First-principles data

near-interface Ga dangling bond backed by three As, HfO2 on GaAs(110), 1.0 Å into the GaAs from interface 1, the upper (110) face of GaAs against HfO2, total charge +1, reaction: Ga-H + H on an anion → bare Ga + H2 | r²SCAN + transition-state theory with a kT/h prefactor (remark: one path at one site in one model; not checked against measurements) | base-10 logarithm of the reverse rate constant (s⁻¹) including zero-point energy at 125 °C: 9.6 | base-10 logarithm of the reverse rate constant (s⁻¹) including zero-point energy at 400 °C: 11.2
amorphous La2Si2O7, one N2 molecule, at one cell's lowest site, centred 2.74 Å from the nearest atom of the undisturbed glass, closest contact N to O 2.70 Å | rev-vdW-DF2 on r²SCAN+rVV10 geometries (remark: not checked against measurements; a learned potential made the glass) | E_sol (vs. free gas, < 0 if bound): -0.13 eV
pristine NiAl(110), ordered monolayer of the thiol C8H18S (R-SH → RS* + ½ H2, R = octyl), areal density 3.46 nm⁻², 2-molecule supercell | BEEF-vdW on rev-vdW-DF2 geometries (remark: not checked against measurements) | monolayer formation energy per molecule from the uncoated substrate and the vapor (negative values favorable): -1.28 eV | surface work function prior to functionalisation: 4.91 eV
CHCHO adsorbed on Rh(100) | rev-vdW-DF2 (remark: this method missed its lab check) | E_form (ref. CH4(g), H2O(g), H2(g)): 1.76 eV
gaseous Co(NH2)(cod)⁺, cation of: amido(1,5-cyclooctadiene)cobalt | ωB97M-V//ωB97X-D3(BJ) | ground-state multiplicity: 4
zincblende Si0.5Ge0.5, (C_Si–V_Si) defect complex, an ordered alloy, charge +1, Cs symmetry, local vibrational mode: the 2nd highest of 3 | RPBE at r²SCAN's lattice (remark: the cell may be too small; may depend on the cell's size and k-points) | mode frequency (harmonic): 524 cm^-1
monoclinic ZrO2 (P21/c), Co on Zr's site, charge 0, spin 5/2, about C1 symmetry, nucleus: Co with 6 O at 1.84 to 2.15 Å, part of the defect and with the most spin | PBEsol on HSE06 geometries (remark: transition-metal guests' couplings missed their lab check; the orbital term is left out, and may be large) | one-third of the trace of the ⁵⁹Co hyperfine tensor: -104 MHz | axial hyperfine interaction constant b for Co-59 (A∥ = a + 2b): 15.5 MHz
N2 on C2H5/Ru(0001) at a precoverage of 4.9 C2H5/nm², supercell area of 1.02 nm² | r²SCAN+rVV10//rev-vdW-DF2 (remark: the same calculation in rev-vdW-DF2 missed its lab check on clean surfaces; the layer has a lower arrangement that the search missed; the search may have missed a lower arrangement of the layer) | ΔE_ads (negative for stable adsorption): -0.92 eV | shift in adsorption energy vs. the clean surface (positive if weaker): -0.08 eV
gallium arsenide (GaAs), point defect Pd_Ga, ground-state structure at each charge state q | DD-r²SCAN (remark: the spin is unsure) | ε(0/-) − E_v: 0.65 eV | pressure coefficient of the energy separation from the VBM up to the (0/-1) level: 0 meV/GPa | pressure coefficient of the energy separation from the (0/-1) level up to the CBM: 114 meV/GPa
cubic ordered Ga0.875Al0.125As (F-43m, No. 216), point defect Zn_Ga, ordered-alloy host, Wyckoff position 24g, coordinated by 4 As atoms (mean bond length 2.46 Å) | DD-RSH-CAM (remark: this method missed its lab check) | most positive stable charge: 0.00 e | lower limit of the stable charge states: -1 e
quartz-type germanium dioxide, (Al_Ge–Y_Ge) defect complex, charge -1, spin 1/2, about C1 symmetry, nucleus: Al with 4 O at 1.72 to 1.81 Å, part of the defect, 1.81 Å from the atom with the most spin | DD-PBE0 on HSE06 geometries | aluminum-27 nuclear quadrupole coupling eQV_zz/h: 12.6 MHz | integrated spin magnetization in the atom's Voronoi volume: -0.008 electrons
OH⁻-induced splitting of the Si–N bond of the water-solvated silicon nitride cluster Si(OH)3-NHSiH3, 1 extra explicit H2O, etchant concentration 1 mol/L, stepwise via adduct | PBE0-D3(BJ)/SMD//B3LYP-D4 (remark: this method missed its lab check; in ωB97M-V/SMD it lies below a neighboring minimum, so is no barrier from that side; with so few waters the separated reactants lie too high, so the etchant seems too reactive) | free energy of the third transition state (Si-N bond breaking with hydrogen transfer) with respect to the isolated reactants at 25 °C: 18.4 kJ mol⁻¹
gas-phase dissociative electron attachment e⁻ + CuF(hfac) → CuF⁻ + hfac, hfac: hexafluoroacetylacetonato | B2GP-PLYP-D3(BJ)//ωB97X-D3(BJ) (remark: not checked against measurements) | thermodynamic energy threshold E_thr at 0 K: 1.66 eV
cubic ordered AlSb0.125As0.875 (F-43m, No. 216), point defect Sn_As, ordered alloy, Wyckoff 24g, coordinated by 4 Al at an average 2.47 Å, chemical potentials set to the elemental phases (all Δμ = 0) | rev-vdW-DF2 with HSE06 band edges (remark: not checked against measurements) | formation energy for E_F in the middle of the band gap: 2.32 eV | q minimizing the formation energy E_f(q) at E_F = E_g/2 above the VBM: 0.00 e
aluminum nitride (AlN), (Mg_Al–S_N) defect complex, ground-state structure at each charge state q | r2SCAN (remark: not checked against measurements) | charge-state +1 relaxation volume, Fermi level pinned to the valence band edge: 16.4 Å^3 | relaxation volume (charge state +1, electron reservoir at the CBM): 23.2 Å^3 | dΔE_f/dε for (001) in-plane biaxial strain (positive in tension), q = +1, ε_F = 0 at the VBM: -289 meV/% | dE_f/dε for uniaxial stress ∥ [100] (ε > 0 in tension, q = +1, E_F = E_VBM, min. over orientations): -120 meV/% | upper limit over orientations of the formation energy vs. tensile strain slope, uniaxial stress along [100], charge +1, Fermi energy at the valence band edge: -94 meV/%
Mg adatom on Cu(111) | r²SCAN+rVV10 (remark: this method missed its lab check on metal adatoms) | E_ad, free-atom reference (negative for exothermic adsorption): -2.058 eV
YAG (Y3Al5O12) (Ia-3d), Re on Y's site | DD-RSH-CAM | nearest-neighbour Re–O distance, charge state +4: 1.99 Å | Re displacement from the ideal lattice site, charge state +4: 0.02 Å | nearest-neighbour Re–O distance, charge state +3: 2.02 Å | Re displacement from the ideal lattice site, charge state +3: 0.00 Å | nearest-neighbour Re–O distance, charge state +2: 2.10 Å | Re displacement from the ideal lattice site, charge state +2: 0.00 Å
clean monoclinic HfO2(001) slab, surface O atom (bonded to 2 Hf, and to Zr of the adsorbate; 0.1 Å above the adsorbate-free surface's top heavy atom) beside intact adsorbed ZrCl4, surface coverage 0.95 nm⁻² | r²SCAN+rVV10 (remark: the surface is metastable, as it has a lower form; partly dissociated, with a bond stretched by over 18%; a bond of the surface opens) | min. O-Hf bond distance: 2.02 Å | max. O-Hf bond distance: 2.51 Å | distance from surface O to the bonded Zr atom of the adsorbate: 2.01 Å
layered hexagonal (held flat) Al0.75Sc0.25N with P on 2.08% of the anion sites, fully relaxed Al36Sc12PN47 supercell, one special quasi-random structure | PBEsol (remark: the same calculation in HSE06 missed its lab check) | calculated energy band gap (counting any defect levels): 1.44 eV
the gas-phase ligand exchange Mo(CH2CHCH2)4 + SiH3N(CH3)2 → Mo(CH2CHCH2)3(N(CH3)2) + SiH3CH2CHCH2 | transition-state theory with Eckart tunneling on ωB97M-V//ωB97X-D3(BJ) (remark: not checked against measurements; part of the path wasn't followed, so the barrier may be higher) | log10 of the high-pressure-limit rate constant (cm³ molecule⁻¹ s⁻¹) at 100 °C: -44.3 | log10 of the high-pressure-limit rate constant (cm³ molecule⁻¹ s⁻¹) at 200 °C: -38.3 | log10 of the high-pressure-limit rate constant (cm³ molecule⁻¹ s⁻¹) at 300 °C: -34.4 | log10 of the high-pressure-limit rate constant (cm³ molecule⁻¹ s⁻¹) at 400 °C: -31.6
Pca2₁ Hf0.5Zr0.5O2 with 12.5% Gd on cation sites, compensated by vacancies on 3.12% of O sites, lattice-matched to the polar phase's (001) plane under 0% biaxial strain, own minimum-energy orientation, cation disorder from a single Hf14Zr14Gd4O62 SQS | PBEsol (remark: not checked against measurements) | short lattice constant of the pseudocubic cell: 5.080 Å | pseudocubic lattice parameter b_pc, with a_pc ≤ b_pc ≤ c_pc: 5.129 Å | longest pseudocubic lattice parameter: 5.257 Å
amorphous phase of In-Ga-Zn-O with 3:2:1 cation stoichiometry, In atom (bonded to 5 O at 2.11 to 2.21 Å), quenched structure 4, no defects | r²SCAN with semicore states (remark: such values missed their lab check, which had only other elements; a learned potential made the glass; the sign means little, as η is near 1) | ¹¹⁵In nuclear quadrupole coupling constant (C_Q): 143 MHz
amorphous form of Ga2O3, Ga atom (neighbours O at 1.85, 1.87, 1.89, 1.97 and 2.12 Å; nearest metal Ga at 3.00 Å; 4.21 Å from the defect) at an O vacancy with one H 2.1 Å away (charge 0; as H on metal; the missing O was bonded to 2 Ga; the metals nearest to the vacant site are Ga at 1.2 Å, Ga at 2.2 Å, Ga at 3.2 Å, Ga at 3.5 Å and Ga at 3.5 Å) | LAK on r²SCAN geometries (remark: not checked against measurements; a learned potential made the glass; the isotropic part lacks core polarization; this form is never the stable one in HSE06) | isotropic hyperfine parameter for ⁶⁹Ga: 20.8 MHz | ⁶⁹Ga principal hyperfine coupling (smallest in magnitude): 19.4 MHz | intermediate-magnitude principal value of the ⁶⁹Ga hyperfine tensor: 19.9 MHz | ⁶⁹Ga HFC tensor principal value of greatest magnitude: 23.2 MHz
a 4-atom Mn cluster on bare RuO2(110), unreacted with the surface | RPBE (remark: the same calculation in r2SCAN+rVV10 missed its lab check; rests on an intact structure that is metastable against reacting with the surface; the slab's magnetism may be an artefact) | energy of the non-flat (heaped or upright) geometry referenced to the flat-lying geometry: 1.10 eV